DFT results

| Crystal | Space group | Method | Result |
|---|---|---|---|
| Ti5Sb3 | P63/mcm | r2SCAN | nearest neighbours (Ti–Ti) 2.71 Å; nearest neighbours (Ti–Sb) 2.72 Å |
| LaNi2GaSn | P4/nmm | r2SCAN | field gradient Vzz (La) 1.67 ×10²¹ V/m²; field gradient's asymmetry (La) 0.00; quadrupole coupling size (La) 8.30 MHz; highest NQR line (La) 1.78 MHz; field gradient Vzz (Ga) -0.44 ×10²¹ V/m²; field gradient's asymmetry (Ga) 0.00 |
| Rb2Th(AsO4)2 | P2_1/c | HSE06 | theoretical least direct gap 6.19 eV; theoretical band gap with spin-orbit coupling 6.13 eV; theoretical least direct gap with spin-orbit coupling 6.13 eV |
| Ba4BiAsBr2 | P2/m | r²SCAN+rVV10 | nearest neighbours (Ba–As) 3.27 Å; nearest neighbours (Ba–Bi) 3.40 Å; nearest neighbours (Ba–Br) 3.47 Å |
| Ba2Au3Al5 | Ibam | r2SCAN | interband ε2 (3 eV) 9.9; interband ε2 (5 eV) 5.6 |
| Na2PbHgF8 | P2/m | r2SCAN | theoretical band gap 2.84 eV |
| HfTaMn | I4mm | r2SCAN | states at the Fermi level 0.84 per eV per atom |
| Y4AuSe3 | Cmmm | r2SCAN | bulk modulus 73 GPa |